DFT results

When L12 Au3Cu (applied [110]–[001] shear of +1.2%) is calculated with HSE06, the strain energy is 0.103 meV atom⁻¹ and the shear component of the stress tensor is 0.311 GPa. When Mg2Cd2S3Se [P3m1] is calculated with HSE06, the atomic volume is 25 Å3/atom. When hexagonal SrPd2In [P63/mmc, hexagonal] (under uniaxial strain of +1% in the [11-20] direction, other dimensions fixed) is calculated with r2SCAN (remark: without LO-TO splitting), the highest optical phonon frequency at Γ is 181 1/cm. When trigonal MnSeF [P3m1, trigonal] is calculated with r2SCAN+SOC, the calculated energy gap is 0.0 eV. When orthorhombic TaCu5 [Cmmm, orthorhombic] is calculated with r2SCAN (remark: without LO-TO splitting), the highest optical phonon frequency at Γ is 224 1/cm. When tetragonal TaSi [I41/amd, tetragonal] is calculated with r2SCAN, the atomic volume is 15 Å3/atom. When Tl2Te [P-3m1] is calculated with PBEsol, the minimum optical phonon frequency ω_min at the Γ point (imaginary modes negative) is 58.88 1/cm. When cubic Cs2SrOsO6 [Fm-3m, cubic] is calculated with r2SCAN, the minimum optical phonon frequency ω_min at the Γ point (imaginary modes negative) is 86.69 1/cm, the ε∞ (isotropic average) is 4.128, the direction-averaged n(0) is 2.032 and the ne − no is 0.000.